{"compound": "gas-phase dissociative ionization e⁻ + TaCl3(OiPr) → TaCl2(OiPr) + Cl⁺ + 2 e⁻", "method": "ωB97M-V//ωB97X-D3(BJ)", "remark": "not checked against measurements; spin-contaminated", "thermodynamic threshold energy at 0 K [eV]": 17.22}
{"compound": "the gas-phase dissociative ionization e⁻ + BH2(OH) → BH2⁺ + OH + 2 e⁻", "method": "r²SCAN-D4//ωB97X-D3(BJ)", "remark": "not checked against measurements", "thermodynamic threshold energy at 0 K [eV]": 14.80}